Calculated properties

| formula | space group | case | method | reflectance at 589 nm [%] | optical constant n at 589 nm | imaginary part of the refractive index at 589 nm | optical constant n at 193 nm | imaginary part of the refractive index at 193 nm |
|---|---|---|---|---|---|---|---|---|
| RuAl2 | I4/mmm, no. 139 | Pd at the Al position (Pd_Al), 1 of 18 replaced | DFT (PBEsol) | 45.46 | 4.390 | 1.773 | 2.040 | 2.549 |